Simulation summary

Calculations on Pd1 S2 (#205) (lattice fixed to that of PdSe2) with r2SCAN+rVV10 yield a N(E) within ~0.4 eV of EF of 0.592 states/eV per atom.
With DFT (r2SCAN), we obtain for ordered Hf0.5Ti0.5W2 (#216) a N(E) within ~0.2 eV of EF of 0.375 states/eV per atom.